- Y2CdSe4 (space group P3m1), P3m1 order with 50% unlike pairs: PBEsol crystallographic density D$_{x}$ 4.397 g/cm^3, mean NN distance 2.637 Å
- LuSc$_{2}$N$_{3}$ (space group P-3m1): PBEsol crystallographic density D$_{x}$ 7.209 g/cm^3, mean NN distance 2.267 Å, lattice parameter a 3.219 Å, length of lattice vector c 7.878 Å, average nearest-neighbor distance at the 6-coordinate Lu site 2.308 Å
- GeO2 (space group C2221): PBEsol crystallographic density D$_{x}$ 3.539 g/cm^3, mean NN distance 1.741 Å, lattice parameter a 5.034 Å, cell parameter along the b axis 9.021 Å, length of lattice vector c 8.648 Å, average nearest-neighbor distance at the 4-coordinate Ge site 1.748 Å [lab value: GeO2 (α, tetragonal, P42/mnm): density 6.239 g/cm³ (293 K)]
- HfGeSi$_{2}$O$_{8}$ (space group P3m1): r2SCAN crystallographic density D$_{x}$ 2.911 g/cm^3, mean NN distance 1.653 Å, lattice parameter a 5.557 Å, length of lattice vector c 9.284 Å, average nearest-neighbor distance at the 4-coordinate Hf site 1.906 Å
- WAl$_{4}$ (space group I4/m), +1.2% biaxial strain parallel to (100): PBE (remark: doubtful: the cells may differ in a second way, such as a distortion that only some of them made, so their differences needn't come from the stated change) crystallographic density D$_{x}$ 6.264 g/cm^3, mean NN distance 2.676 Å, shortest bond length from Al to its first coordination sphere 2.633 Å, largest Al–ligand distance in the first coordination shell 3.076 Å, lattice strain perpendicular to the (100) planes -2.340 % [lab value: unstrained WAl4 (Cm): density 6.04 g/cm³ (X-ray)]
- VGeSi (space group I4mm): PBE crystallographic density D$_{x}$ 6.038 g/cm^3, mean NN distance 2.608 Å, lattice parameter a 3.218 Å, length of lattice vector c 8.057 Å, average nearest-neighbor distance at the 10-coordinate V site 2.644 Å
- GeBi$_{2}$In$_{2}$Se$_{7}$ (space group P-3m1): rev-vdW-DF2 crystallographic density D$_{x}$ 6.644 g/cm^3, mean NN distance 2.813 Å, lattice parameter a 4.070 Å, length of lattice vector c 22.18 Å, mean distance between the Se site and its first-shell neighbors 2.889 Å
- Ga$_{3}$As$_{2}$P (space group I-4m2): PBE crystallographic density D$_{x}$ 4.752 g/cm^3, mean NN distance 2.443 Å, lattice parameter a 4.008 Å, length of lattice vector c 16.96 Å, average nearest-neighbor distance at the 4-coordinate P site 2.414 Å
- Ga4SbP3 (space group P-43m): PBEsol crystallographic density D$_{x}$ 4.646 g/cm^3, mean NN distance 2.411 Å, lattice parameter a 5.608 Å, average nearest-neighbor distance at the 4-coordinate Sb site 2.551 Å
- cubic CaTiO3 (space group Pm-3m), -1% biaxial strain in the (001) plane: PBE crystallographic density D$_{x}$ 3.920 g/cm^3, mean NN distance 2.086 Å, shortest bond length from O to its first coordination sphere 1.920 Å, largest O–ligand distance in the first coordination shell 1.951 Å, lattice strain perpendicular to the (001) planes 0.599 % [lab value: unstrained CaTiO3 (perovskite, Pnma): density 4.03 g/cm³ (293 K)]
- ScAsO$_{4}$ (space group I-4): r2SCAN crystallographic density D$_{x}$ 2.260 g/cm^3, mean NN distance 1.723 Å, lattice parameter a 5.717 Å, length of lattice vector c 8.267 Å, average nearest-neighbor distance at the 4-coordinate As site 1.675 Å
- Zr$_{2}$NbCN$_{2}$ (space group Pm): PBEsol crystallographic density D$_{x}$ 6.976 g/cm^3, mean NN distance 2.177 Å, lattice parameter a 5.244 Å, cell parameter along the b axis 2.993 Å, length of lattice vector c 5.408 Å, β (conventional cell) 117.8 °
- Fe$_{2}$CuNi (space group R-3m): PBEsol crystallographic density D$_{x}$ 8.813 g/cm^3, mean NN distance 2.478 Å, lattice parameter a 2.480 Å, length of lattice vector c 24.82 Å, average nearest-neighbor distance at the 12-coordinate Cu site 2.517 Å
- NaGaO$_{2}$ (space group P4/mmm): PBE crystallographic density D$_{x}$ 5.021 g/cm^3, mean NN distance 2.067 Å, lattice parameter a 3.159 Å, length of lattice vector c 4.133 Å, average nearest-neighbor distance at the 6-coordinate Na site 2.178 Å [lab value: NaGaO2 (β-NaFeO2 type, Pna21): density 3.91 g/cm³]
- ZrNbN$_{2}$ (space group P-3m1): r2SCAN crystallographic density D$_{x}$ 7.743 g/cm^3, mean NN distance 2.240 Å, lattice parameter a 3.188 Å, length of lattice vector c 15.50 Å
- ordered Al$_{0.5}$In$_{1.5}$O$_{3}$ (space group R3): LDA crystallographic density D$_{x}$ 6.889 g/cm^3, mean NN distance 1.979 Å, lattice parameter a 5.294 Å, length of lattice vector c 13.93 Å, average nearest-neighbor distance at the 6-coordinate Al site 1.933 Å
- HfSiO$_{4}$ (space group F-43m): PBE crystallographic density D$_{x}$ 3.207 g/cm^3, mean NN distance 1.684 Å, lattice parameter a 8.244 Å, average nearest-neighbor distance at the 4-coordinate Hf site 1.937 Å [lab value: HfSiO4 (tetragonal, I41/amd): density 7 g/cm³ (298 K)]
- K$_{2}$TaBiO$_{6}$ (space group Fm-3m): r2SCAN crystallographic density D$_{x}$ 6.941 g/cm^3, mean NN distance 2.171 Å, lattice parameter a 8.142 Å, average nearest-neighbor distance at the 6-coordinate Bi site 2.091 Å
- γ-Si3N4 (space group Fd-3m), at 15 GPa: r2SCAN crystallographic density D$_{x}$ 4.209 g/cm^3, mean NN distance 1.776 Å, minimum distance from Si to any other atom 1.745 Å [lab value: Si3N4 (γ, Fd-3m) at ambient pressure: density 3.93 g/cm³ (powder, X-ray density, X-ray diffraction)]
- CoNi$_{2}$Si$_{6}$ (space group Cmmm): LDA crystallographic density D$_{x}$ 5.080 g/cm^3, mean NN distance 2.289 Å, lattice parameter a 5.319 Å, cell parameter along the b axis 15.97 Å, length of lattice vector c 5.309 Å
- YSc3Al4N8 (space group R-3m): PBE crystallographic density D$_{x}$ 4.424 g/cm^3, mean NN distance 2.137 Å, lattice parameter a 6.202 Å, length of lattice vector c 15.00 Å, average nearest-neighbor distance at the 6-coordinate Y site 2.292 Å
- In$_{2}$Sc$_{5}$N$_{7}$ (space group I-4m2): PBEsol crystallographic density D$_{x}$ 4.495 g/cm^3, mean NN distance 2.104 Å, lattice parameter a 3.476 Å, length of lattice vector c 33.79 Å, average nearest-neighbor distance at the 4-coordinate Sc site 2.097 Å
- Tl$_{3}$TaSe$_{4}$ (space group I-43m): PBE crystallographic density D$_{x}$ 7.026 g/cm^3, mean NN distance 2.746 Å, lattice parameter a 8.065 Å, average nearest-neighbor distance at the 4-coordinate Ta site 2.418 Å
- L21 Ni$_{2}$MnGa, -0.5% biaxial strain parallel to (001): PBE crystallographic density D$_{x}$ 8.201 g/cm^3, mean NN distance 2.516 Å, shortest bond length from Ga to its first coordination sphere 2.516 Å, largest Ga–ligand distance in the first coordination shell 2.516 Å, lattice strain perpendicular to the (001) planes 1.040 % [lab value: unstrained Ni2MnGa (Fm-3m): density 8.13 g/cm³ (single crystal)]
- ordered AlAs$_{0.5}$Sb$_{0.5}$ (space group P-4m2): PBE crystallographic density D$_{x}$ 3.885 g/cm^3, mean NN distance 2.560 Å, lattice parameter a 4.232 Å, length of lattice vector c 5.980 Å, average nearest-neighbor distance at the 4-coordinate Al site 2.593 Å
- CO$_{2}$ (space group P6$_{2}$22): r2SCAN crystallographic density D$_{x}$ 3.017 g/cm^3, mean NN distance 1.387 Å, lattice parameter a 4.255 Å, length of lattice vector c 4.635 Å, average nearest-neighbor distance at the 4-coordinate C site 1.387 Å [lab value: CO2 (solid, Pa-3): density 1530 kg/m³, or 1.53 g/cm³ (194 K)]
- LiYCu$_{4}$ (space group F-43m), uniaxially strained by -0.75% along [110]: PBEsol crystallographic density D$_{x}$ 6.619 g/cm^3, mean NN distance 2.611 Å, shortest bond length from Cu to its first coordination sphere 2.450 Å, largest Cu–ligand distance in the first coordination shell 2.532 Å, mean transverse normal strain 0.286 %
- PdNi$_{3}$Pt$_{2}$Si$_{2}$ (space group Pm): PBEsol crystallographic density D$_{x}$ 12.14 g/cm^3, mean NN distance 2.378 Å, lattice parameter a 5.164 Å, cell parameter along the b axis 3.658 Å, length of lattice vector c 5.349 Å, β (conventional cell) 99.29 °
- In$_{4}$NSb$_{3}$ (space group Amm2): LDA crystallographic density D$_{x}$ 6.219 g/cm^3, mean NN distance 2.470 Å, lattice parameter a 4.245 Å, cell parameter along the b axis 8.676 Å, length of lattice vector c 12.16 Å, average nearest-neighbor distance at the 4-coordinate Sb site 2.790 Å
- Sc$_{2}$AlN$_{3}$ (space group C2/m): PBEsol crystallographic density D$_{x}$ 4.255 g/cm^3, mean NN distance 2.128 Å, lattice parameter a 15.95 Å, cell parameter along the b axis 3.074 Å, length of lattice vector c 5.355 Å, β (conventional cell) 109.2 °
- Hf$_{2}$MoSi$_{6}$ (space group I4/mmm): r2SCAN crystallographic density D$_{x}$ 7.642 g/cm^3, mean NN distance 2.635 Å, lattice parameter a 3.230 Å, length of lattice vector c 25.89 Å, average nearest-neighbor distance at the 10-coordinate Hf site 2.831 Å
- Rb$_{3}$TaSe$_{4}$ (space group I-42m): PBE crystallographic density D$_{x}$ 3.333 g/cm^3, mean NN distance 2.797 Å, lattice parameter a 7.385 Å, length of lattice vector c 13.77 Å, average nearest-neighbor distance at the 4-coordinate Ta site 2.418 Å